Compound & Symmetry & System & Functional & Remark & Result & measured \\
\hline
Hf3WSe8 & P-6m2 & - & rVV10 & - & c33 42.73 GPa; c44 5.84 GPa; ν (Hill average) 0.304 & - \\
orthorhombic Cu3Ge & - & biaxially strained by -0.75% in the (001) plane & PET-OMat-S (machine-learned potential) & - & total energy per atom referenced to zero strain 0.761 meV atom⁻¹; direction-averaged in-plane stress σip (positive for tension) -1.294 GPa & - \\
Li2K2SeTe & P4mm & - & r2SCAN+D3(BJ) & without LO-TO splitting & highest Γ-point phonon frequency 359 cm⁻¹ & - \\
Hf2TiCN2 & I4/mmm & - & r2SCAN & - & cell length a 3.138 Å; lattice parameter c 13.66 Å; calculated density 10.98 g/cm3; mean distance to the closest neighbouring atom 2.201 Å & - \\
RhW2 & Fd-3m & - & PBEsol+SOC & - & mean density of states in a window of roughly ±0.2 eV centred on EF 0.704 states/eV per atom & - \\
Mo2Ru & I4/mmm & on the lattice of Ta2Ru & BEEF-vdW & doubtful & ρ0 × λ (∥ c) 6.853 10⁻¹⁶ Ω m² & - \\
Ba2EuCaMg2 & I4/mmm & - & HISS & not the ground state & mean density of states in a window of roughly ±0.4 eV centred on EF 0.889 states/eV per atom; spin polarization near the Fermi level -1.50 %; maximum local spin moment 7.107 μ_B & - \\
Al4Ir5Nb & P4/mmm & - & PET-OMAD-S (machine-learned potential) & - & c44 133.3 GPa; ν (Hill average) 0.287; polycrystalline longitudinal elastic wave velocity vl 5.276 km/s; shear sound speed (polycrystalline) 2.882 km/s; Debye temperature (elastic) 398.9 K & - \\
In2Ag & Fm-3m & - & HSE06 & - & calculated band gap 0.00 eV & In2Ag (C16, I4/mcm): band gap = 0 eV (a metal, no gap) \\
CdNaRbO2 & C2/m & - & PBEsol & doubtful & directionally averaged hole effective mass (harmonic mean) 2.538 m_e & - \\
Cu2BaSiTe3Se & Cm & - & PBEsol & - & avg. NN distance at the Cu site (4 neighbors) 2.605 Å & - \\
ZnCd5Se3Te3 & P3m1 & - & PBEsol & doubtful: the gap is so narrow that the bands may be inverted & directionally averaged hole effective mass (harmonic mean) 0.133 m_e & - \\